Computed values

1. amorphous In-Ga oxide (In:Ga = 1:5), Ga atom (with a share of the trapped electrons; neighbours O at 1.84, 1.86 and 1.92 Å; nearest metal Ga at 2.42 Å; 2.21 Å from the defect) at an O vacancy (charge 0; the missing O was bonded to 3 Ga; nearest metals Ga at 1.7 Å, Ga at 2.2 Å, Ga at 2.2 Å, Ga at 3.4 Å and Ga at 3.5 Å): HSE06 ΔSCF on r2SCAN geometries (remark: not checked against measurements; a learned potential made the glass; includes a lasting rearrangement of the glass) Ga 2p core-level binding energy shift relative to the Ga average in the defect-free film -0.85 eV
2. Pb2ZrTiO6 (R3m), vanadium substituting for Ti: HSE06 (remark: this charge state isn't settled) nearest-neighbour distance dNN of V (neighbour: O), charge +1 1.72 Å, magnitude of the V displacement from its lattice site for defect charge +1 0.05 Å, nearest-neighbour distance dNN of V (neighbour: O), charge 0 1.70 Å, magnitude of the V displacement from its lattice site for defect charge 0 0.08 Å, nearest-neighbour distance dNN of V (neighbour: O), charge -1 2.00 Å, magnitude of the V displacement from its lattice site for defect charge -1 0.09 Å
3. hexagonal La2O3, Al_La–H_i, charge 0, spin 1/2, about C1 symmetry, nucleus: La with 7 O at 2.33 to 2.80 Å and 1 H at 2.69 Å, with the most spin: r2SCAN on HSE06 geometries (remark: this charge is never the stable one; the cell is far too small for this state) net unpaired spin inside the atomic Voronoi polyhedron 0.139 electrons
4. Al(CH3)I* → Al(CH3)* + I* on Al/Cu-terminated θ-CuAl2(101): RPBE//rev-vdW-DF2 (remark: this method puts whole depositions too far uphill) reaction energy for separately adsorbed reactants and products -0.19 eV
5. CH3OH adsorbed on CO-precovered Ru(0001) with 5.9 CO per nm², lateral cell area: 1.02 nm²: RPBE//rev-vdW-DF2 (remark: the same calculation in rev-vdW-DF2 missed its lab check on clean surfaces) binding energy to the surface (negative if bound) -0.06 eV, change in adsorption energy relative to the clean surface (positive = weaker binding) 0.06 eV
6. amorphous In-Ga-Zn oxide (In:Ga:Zn = 5:1:3), O atom (bonded to 2 In and 2 Zn; 3.69 Å from the defect) at an O vacancy (charge 0; the missing O was bonded to 2 In and 2 Zn; nearest metals Zn at 1.6 Å, Zn at 1.7 Å, In at 2.0 Å, In at 2.3 Å and Ga at 3.3 Å): LAK on r2SCAN geometries (remark: such values missed their lab check; a learned potential made the glass; the structure isn't a minimum in HSE06; the sign means little, as η is near 1) ¹⁷O C_Q -1.06 MHz
7. α-cristobalite SiO2(101) with 4.9 single silanols per nm², band of the bend of OH bonded to Si (mixed with the Si-O stretch of OH bonded to Si; one mode per cell) at the reacting site before the step O-Hf(OMe)3* → O-HfH(OMe)2* + H2C=O (earlier: Hf(OMe)4 monomer binds at O-H and loses OMe as MeOH), 1.6 nm² cell: PBEsol (remark: not checked against measurements) out-of-plane IR intensity per cell 2.6 km/mol
8. In-Ga-Zn oxide (amorphous, 1:4:1 metal atomic ratio), O atom (neighbours Ga at 1.82 Å (which has 4 O), Ga at 1.87 Å (5 O), Ga at 2.03 Å (5 O); 2.81 Å from the defect) at an O vacancy (charge 0; the missing O was bonded to 1 In and 2 Ga; nearest metals Ga at 1.8 Å, In at 1.8 Å, Ga at 2.6 Å, Ga at 3.3 Å and Ga at 3.3 Å): HSE06 ΔSCF on r2SCAN geometries (remark: not checked against measurements; a learned potential made the glass) O 1s core-level binding energy shift relative to the O average in the defect-free film -0.29 eV
9. bilayer of GaSe-type GaInS2 (S-Ga-In-S from the bottom) on ZrS2 in AbC AccA stacking, stacking listed bottom to top, anions in uppercase, layers strained to a common in-plane lattice constant: HSE06 on r2SCAN+rVV10 geometries (remark: not checked against measurements) theoretical energy gap 1.55 eV
10. α-Al2O3(0001) bearing 15.3 bridging OH per nm² (hydroxylated), reaction O-TiCl3* + H2O → O-TiCl2(OH)* + HCl (co-reactant's ligand exchange; following O-H* + TiCl4 → O-TiCl3* + HCl; the grafted Ti is bonded to one O and two OH of the surface), lateral cell size 1.37 nm²: transition-state theory on rev-vdW-DF2//r2SCAN+rVV10 (remark: r2SCAN+rVV10 missed its lab check on barriers; the products lie above the transition state) log10 of the number of barrier crossings per second per free site from the gas at 1 Torr and 100 °C -0.1, log10 of the number of barrier crossings per second per free site from the gas at 1 Torr and 200 °C 0.3, log10 of the number of barrier crossings per second per free site from the gas at 1 Torr and 300 °C 0.6, log10 of the number of barrier crossings per second per free site from the gas at 1 Torr and 400 °C 0.8, log10 surface reaction rate constant (s⁻¹, from the adsorbed state, 100 °C) 0.9, log10 surface reaction rate constant (s⁻¹, from the adsorbed state, 200 °C) 3.2
11. In-Ga-Zn oxide (amorphous, 3:1:1 metal atomic ratio), O atom (bonded to 2 In and 2 Zn; 3.98 Å from the defect) at interstitial H (charge -1; as H on metal; nearest metals In at 1.9 Å, In at 1.9 Å, Ga at 3.2 Å, Ga at 3.3 Å and Ga at 3.3 Å): HSE06 on r2SCAN geometries (remark: such values missed their lab check; a learned potential made the glass; usually not the lowest form at this charge) ¹⁷O C_Q 2.85 MHz
12. HfZrO4 (Pc), La_Zr–Y_Zr, chemically ordered alloy, most stable configuration at every charge state: r2SCAN (remark: the pair may not be bound; not checked against measurements) relaxation volume ΔV_rel of the -2 charge state, Fermi energy at the valence band edge 21.3 Å^3, ΔV_rel (q = -2, EF = EC) 17.1 Å^3, change in formation energy per unit tensile biaxial strain in the (001) plane for charge state -2 with the Fermi level at the valence band maximum -348 meV/%, first derivative of the defect formation energy with respect to tensile strain, [100] uniaxial stress, q = -2, Fermi level pinned at the top of the valence band -45 meV/%
13. In-Ga-Zn oxide (amorphous, 2:1:2 metal atomic ratio), O atom (bonded to 3 In; 2.56 Å from the defect) at interstitial H (charge -1; as H on metal; nearest metals Zn at 1.7 Å, Zn at 1.7 Å, In at 3.2 Å, In at 3.2 Å and Zn at 3.5 Å): HSE06 on r2SCAN geometries (remark: such values missed their lab check; a learned potential made the glass; usually not the lowest form at this charge) ¹⁷O C_Q 5.99 MHz
14. clean Al(111) surface, band of the bend of CH bonded to two C and Ru (mixed with the bend of CH bonded to two C; the 2nd highest in wavenumber of 6 such; one mode per cell) at the reacting site after the step RuCp2 → Ru(C5H5)* + C5H5*, A_cell = 1.1 nm²: r2SCAN+rVV10 (remark: such values missed their lab check in r2SCAN+rVV10; the product may have lower forms) harmonic frequency ω 1276 1/cm, harmonic frequency of the deuterated isotopologue (D replacing H) 1000 1/cm
15. surface reaction Si3H8* → SiH3SiHSiH3* + H* on silicon-terminated tetragonal MoSi2(112) precovered with 2.4 (CH3)3CN/nm², lateral cell area: 1.65 nm²: rev-vdW-DF2 (remark: this method missed its lab check on clean surfaces' barriers; the barrier may be too low, as DFT didn't follow the whole path) reaction barrier measured from the adsorbed reactant 0.80 eV, apparent activation energy relative to the gas-phase reactant 0.39 eV
16. amorphous oxide of In and Zn in the atomic ratio 5:1, O atom (bonded to 1 In and 3 Zn; 3.93 Å from the defect) at an O vacancy (charge +2; the missing O was bonded to 4 In; nearest metals In at 2.0 Å, In at 2.5 Å, In at 2.9 Å, In at 3.0 Å and Zn at 3.2 Å): r2SCAN (remark: such values missed their lab check; a learned potential made the glass; includes a lasting rearrangement of the glass) ¹⁷O C_Q 2.31 MHz, EFG tensor asymmetry 0.60